Al4CuAg2Ni [P3m1] / PET-OMat-S (machine-learned potential) / volume 15 Å³ per atom
Pb5In7 [Pmm2], biaxially strained by +2.25% in the (001) plane / HISS / volume 29 Å³ per atom